Simulation summary

formula & case & functional & remark & result \\
\hline
a-SiO$_2$ carrying 1.4 free OH nm⁻² & ligand transfer O* + TiF4 → O-TiF3* + F*, which hands F to a top Si atom (originally bonded to 4 O), 1.45 nm² surface cell & transition-state theory on r²SCAN+rVV10 & not checked against measurements; a higher saddle may lie on the way; one patch of a glass that a learned potential made; the barrier may be largely the molecule's release from another site; the site is in a strained three-membered ring; the surface is metastable, as it has a lower form & log10 of the rate of crossing the barrier in s⁻¹ (from the gas at 1 Torr, per free site, 150 °C) 3.6; log10 of the rate of crossing the barrier in s⁻¹ (from the gas at 1 Torr, per free site, 250 °C) 3.0; log10 of the rate of crossing the barrier in s⁻¹ (from the gas at 1 Torr, per free site, 350 °C) 2.6; log10 of the rate constant of crossing the barrier in s⁻¹ (from the adsorbed state, 150 °C) 3.9; log10 of the rate constant of crossing the barrier in s⁻¹ (from the adsorbed state, 250 °C) 5.4; log10 of the rate constant of crossing the barrier in s⁻¹ (from the adsorbed state, 350 °C) 6.4 \\
clean Si(111)-(2×2) with adatoms & reaction SiH4(g) → SiH3* + H* (dissociative adsorption; SiH3 goes to the Si rest atom and H to the Si adatom) at an adatom and the nearest rest atom (bare Si and bare Si), 1.54 nm² surface cell & transition-state theory on rev-vdW-DF2//r²SCAN+rVV10 & r2SCAN+rVV10 missed its lab check on barriers & log10 of the rate of crossing the barrier in s⁻¹ (from the gas at 1 Torr, per free site, 400 °C) -0.3; log10 of the rate of crossing the barrier in s⁻¹ (from the gas at 1 Torr, per free site, 600 °C) 0.6; log10 of the rate of crossing the barrier in s⁻¹ (from the gas at 1 Torr, per free site, 800 °C) 1.3; log10 of the rate of crossing the barrier in s⁻¹ (from the gas at 1 Torr, per free site, 1000 °C) 1.7; log10 of the rate constant of crossing the barrier in s⁻¹ (from the adsorbed state, 400 °C) 6.0; log10 of the rate constant of crossing the barrier in s⁻¹ (from the adsorbed state, 600 °C) 7.2 \\
clean Si(001)-(2×1) surface & reaction NH3(g) → NH2* + H* (dissociative adsorption; NH2 goes to the Si atom and H to the Ge atom) at the two atoms of one dimer (bare Si and bare Ge), 2.36 nm² surface cell & transition-state theory on r²SCAN+rVV10 & this method missed its lab check on barriers & log10 of the rate of crossing the barrier in s⁻¹ (from the gas at 1 Torr, per free site, 800 °C) 4.6; log10 of the rate of crossing the barrier in s⁻¹ (from the gas at 1 Torr, per free site, 1000 °C) 4.4; log10 of the rate constant of crossing the barrier in s⁻¹ (from the adsorbed state, 400 °C) 5.0; log10 of the rate constant of crossing the barrier in s⁻¹ (from the adsorbed state, 600 °C) 6.8; log10 of the rate constant of crossing the barrier in s⁻¹ (from the adsorbed state, 800 °C) 8.0; log10 of the rate constant of crossing the barrier in s⁻¹ (from the adsorbed state, 1000 °C) 8.8 \\
otherwise H-covered 4H-SiC(0001) with bilayer steps & reaction C2H2(g) → C2H2* (addition to dangling bonds; one C atom bonds to the bare site) at a bare C atom at a step's edge, a neighbouring C bears H, 2.62 nm² cell & transition-state theory on ωB97M-V//r²SCAN+rVV10 & r2SCAN+rVV10 missed its lab check on barriers & log10 of the rate of crossing the barrier in s⁻¹ (from the gas at 1 Torr, per free site, 1100 °C) 2.5; log10 of the rate of crossing the barrier in s⁻¹ (from the gas at 1 Torr, per free site, 1350 °C) 2.7; log10 of the rate of crossing the barrier in s⁻¹ (from the gas at 1 Torr, per free site, 1600 °C) 2.9 \\
Cl/Ge(001)-(2×1), Cl-covered everywhere but the reaction site & reaction SiHCl3(g) → SiHCl2* + Cl* (dissociative adsorption) at the two atoms of one dimer (bare Ge and bare Ge), 2.56 nm² surface cell & transition-state theory on rev-vdW-DF2//r²SCAN+rVV10 & r2SCAN+rVV10 missed its lab check on barriers & log10 of the rate of crossing the barrier in s⁻¹ (from the gas at 1 Torr, per free site, 300 °C) -1.6; log10 of the rate of crossing the barrier in s⁻¹ (from the gas at 1 Torr, per free site, 400 °C) -1.3; log10 of the rate of crossing the barrier in s⁻¹ (from the gas at 1 Torr, per free site, 500 °C) -1.0; log10 of the rate constant of crossing the barrier in s⁻¹ (from the adsorbed state, 300 °C) 4.9; log10 of the rate constant of crossing the barrier in s⁻¹ (from the adsorbed state, 400 °C) 5.9; log10 of the rate constant of crossing the barrier in s⁻¹ (from the adsorbed state, 500 °C) 6.7 \\